Calculated properties

Mg5In2Sn2 (space group C2/m) by DFT (PBEsol) -> Debye temperature derived from elastic moduli 239.7 K
Zr2CoGa (space group P21/m) by DFT (PBEsol) -> Debye temperature derived from elastic moduli 317.6 K
W2NiIr3Co2 (space group Pm) by r2SCAN meta-GGA -> Debye temperature derived from elastic moduli 412.7 K
NaBaSrO6At (space group F-43m) by DFT (PBEsol) -> Debye temperature derived from elastic moduli 271.4 K
VMnRuZn (space group F-43m) by DFT (PBEsol) (remark: doubtful) -> Debye temperature derived from elastic moduli 420.3 K
YScSe2 (space group Cm) by DFT (PBEsol) -> Debye temperature derived from elastic moduli 356.8 K
Nb6Mo5Al (space group Immm) by DFT (PBEsol) -> Debye temperature derived from elastic moduli 392.1 K
SrHfP2 (space group R3m) by DFT (PBEsol) -> Debye temperature derived from elastic moduli 322.9 K